Simulation summary

PET-OMat-S (machine-learned potential) gives ordered InP₀.₂₅As₀.₂₅Sb₀.₅ (P3m1) a volume of 32 Å³/atom. AM05 gives YSn₃Sb₄ (Pm3̄m) a volume of 29 Å³/atom.